Simulation summary

ScMg2Si2 (Pmc21); r2SCAN; mean atomic volume 18.8 A^3/atom
Mn2FeMoO6 (P1); r2SCAN+U; mean atomic volume 11.0 A^3/atom
Sc2Mg2N (P-3m1); r2SCAN; mean atomic volume 18.7 A^3/atom
orthorhombic HgPb2F6 (Cmce); r2SCAN; mean atomic volume 15.5 A^3/atom
SrZr(BO3)2 (P63/m); r2SCAN; mean atomic volume 12.3 A^3/atom
TiGeMoS4 (P1); r2SCAN+rVV10; mean atomic volume 19.1 A^3/atom
trigonal Mg3O2 (P3m1); r2SCAN; mean atomic volume 15.2 A^3/atom
orthorhombic Mo2SnO6 (Cmmm); r2SCAN+U+rVV10; mean atomic volume 11.7 A^3/atom
orthorhombic TaCN3 (Pnma); r2SCAN+rVV10; mean atomic volume 12.2 A^3/atom
monoclinic Cr3NaK2H12 (C2/c); r2SCANh; mean atomic volume 11.3 A^3/atom
orthorhombic VAl2O4 (Cmcm); r2SCAN+U; mean atomic volume 9.6 A^3/atom
tetragonal CrY6Ge (P4/mmm); r2SCAN; mean atomic volume 28.2 A^3/atom
triclinic PdCuAgO2 (P1); r2SCAN; mean atomic volume 12.9 A^3/atom
tetragonal CoCrErSi2 (P4/nmm); r2SCAN; mean atomic volume 15.3 A^3/atom
Pr2CoO4 (Cmce); r2SCAN+U; mean atomic volume 13.6 A^3/atom
monoclinic BiAu3CaF2 (Pm); r2SCAN; mean atomic volume 19.0 A^3/atom
monoclinic MoSc2O6 (C2/c); r2SCAN; mean atomic volume 11.6 A^3/atom
orthorhombic Mn3SrO4 (Pnma); r2SCAN+U; mean atomic volume 12.4 A^3/atom
triclinic WYBa3As5 (P-1); r2SCAN; mean atomic volume 32.2 A^3/atom
orthorhombic FeGeTe3 (Pca2_1); r2SCAN+rVV10; mean atomic volume 23.8 A^3/atom
tetragonal Mn3B (P4_2/n); r2SCAN; mean atomic volume 10.3 A^3/atom
triclinic Cu3SiO3 (P1); r2SCAN; mean atomic volume 12.5 A^3/atom
orthorhombic PdSi2P3 (Imm2); r2SCAN; mean atomic volume 18.3 A^3/atom
orthorhombic TaGaO2 (Cmmm); r2SCAN; mean atomic volume 16.2 A^3/atom